Crystal; Space group; Case; Method; Remark; Result; measured
Ru₂SrS₄O₂; C2, No. 5; (001)-plane biaxial strain: -2%; DFT-PBEsol; -; "N(E) within ~0.2 eV of EF 0.528 states/eV per atom; strain energy 7.278 meV atom⁻¹; ⟨σ∥⟩ (tension positive) -3.122 GPa"; -
Pt₂HfMg; Fm3̄m, No. 225; -; SCAN+rVV10; -; formation energy per atom -1.2 eV per atom; -
AlBN₂; Pmn2₁, No. 31; pressure: 12 GPa; PET-OMat-S (machine-learned potential); -; volume per atom 8 Å^3/atom; -
ZnO; R3m, No. 160; -; DFT-HSE06; -; theoretical E_gap 2.4 eV; ZnO (P63mc): band gap = 3.2 eV (bulk)
Zn₄SeS₂Te; I4̄, No. 82; (100)-plane biaxial strain: -1%; Stillinger-Weber (force field); -; "strain energy 1.607 meV atom⁻¹; ⟨σ∥⟩ (tension positive) -1.144 GPa"; -
AuRuZrSc; P4mm, No. 99; -; DFT-PBEsol; doubtful; mean carrier speed at the Fermi energy 3.755 10⁵ m/s; -
V₃ZrC₄; Pm3̄m, No. 221; -; PET-OMAD-S (machine-learned potential); -; "polycrystalline longitudinal sound velocity 8.974 km s⁻¹; transverse elastic wave velocity in the polycrystal 5.227 km s⁻¹; Debye temperature (elastic) 807.2 K"; -
YCu4In; F-43m; -; PET-OMAD-S (machine-learned potential); -; volume per atom 15 Å^3/atom; -
NaBiZr2O6; R3; -; MGGAC; -; electron effective mass 0.66 m_e; -
Ge₂Y₂S₅; P3̄m1, No. 164; -; revTPSS; -; electron effective mass 0.31 m_e; -
ZrTiSi₂; C2/m, No. 12; -; DFT-HSE06; -; "N(E) within ~0.2 eV of EF 0.370 states/eV per atom; mean carrier speed at the Fermi energy 5.346 10⁵ m/s"; -
AgSrSCl; P4/nmm, No. 129; uniaxially strained by +1.2% along [001]; PBE0; -; theoretical Eg (direct) 2.894 eV; -
Zn₃Hg₂S₄Se; Imm2, No. 44; lattice parameters set to Cd₂Zn₃S₄Se values; DFT-PBEsol; -; theoretical Eg (direct) 0.489 eV; -
Zn2STe; R3m; -; DFT-r2SCAN; -; minimum optical phonon frequency ω_min at the Γ point (imaginary modes negative) 36.75 cm⁻¹; -
Cd₅MgS₆; P3m1, No. 156; -; PET-OMAD-S+D3(BJ) (machine-learned potential); -; "isotropic average of the lattice thermal conductivity tensor at room temperature 6.926 W/mK; κL perpendicular to c at room temperature 7.622 W/mK; c-axis lattice thermal conductivity at room temperature 5.537 W/mK; mean κ_lat of the monoisotopic crystal at room temperature 7.165 W/mK"; -
W₃Mo₃Nb₄Ta₂; I4/mmm, No. 139; -; PET-OMAD-S (machine-learned potential); -; formation energy per atom -0.1 eV per atom; -
Sc₃S₄; I4/mmm, No. 139; (100)-plane biaxial strain: -0.8%; PET-MAD-S 1.6 (machine-learned potential); -; "strain energy 1.702 meV atom⁻¹; ⟨σ∥⟩ (tension positive) -1.742 GPa"; -
AlInPSb; Pmm2, No. 25; (001)-plane biaxial strain: -1%; PBEsol on HSE06 bands with spin–orbit coupling; -; "electron mobility averaged over all directions at room temperature 1425 cm²/Vs; electron mobility at room temperature averaged over directions in the strained plane 1431 cm²/Vs; μe,⊥(300 K) along the strain-plane normal 1413 cm²/Vs; directionally averaged hole mobility at room temperature 472.6 cm²/Vs; in-plane averaged hole mobility μh (strained plane, T = 300 K) 558.5 cm²/Vs; out-of-plane hole mobility at room temperature (normal to the strain plane) 300.6 cm²/Vs"; -
Nb₂TaC₂; R3̄m, No. 166; -; DFT-PBEsol; without LO-TO splitting; highest Γ-point phonon frequency 652 cm⁻¹; -
ZnCuBa₂; R3m, No. 160; pressure: 4.5 GPa; MS-PBEl; -; volume per atom 29 Å^3/atom; -
Mg₇Ca; P6̄m2, No. 187; -; PET-OMAD-S (machine-learned potential); -; formation energy per atom 0.0 eV per atom; -
GaP₃; R3̄m, No. 166; -; optB88-vdW; doubtful: it includes the strain energy of another functional's geometry; formation energy per atom -0.1 eV per atom; -
H₄SnNI₃; R3, No. 146; lattice parameters set to H₄SnNBr₃ values; DFT-HSE06; -; theoretical E_gap 1.2 eV; -
CdZnHgMgTe₄; Cm, No. 8; -; DFT-r2SCAN; -; formation energy per atom -0.6 eV per atom; -